{"compound": "CaRh₃Sn₂", "space_group": "P6mm, #183", "system": "lanthanum substituting for calcium (La_Ca), 1 in 6", "method": "DFT-PBEsol", "mean density of states in a window of roughly ±0.4 eV centred on E_F [states/eV per atom]": 0.498}
{"compound": "Ni₂AuCu", "space_group": "P4mm, #99", "method": "HSEsol", "remark": "doubtful: the run may have ended in a false, metastable or unconverged electronic or spin state", "magnetization M [μB per atom]": 0.44}
{"compound": "Zr₂Ni₂Sn", "space_group": "P4₂/mnm, #136", "system": "neutral tin vacancy (V_Sn), 40-atom cell", "method": "r2SCAN+rVV10", "mean density of states in a window of roughly ±0.4 eV centred on E_F [states/eV per atom]": 0.604}
{"compound": "alpha-As₂Te₃", "space_group": "C2/m, #12", "system": "boron substituting for tellurium (B_Te) (site 3 of 3), 1 in 18", "method": "rVV10", "remark": "doubtful", "energy of substitution [eV]": 2.71}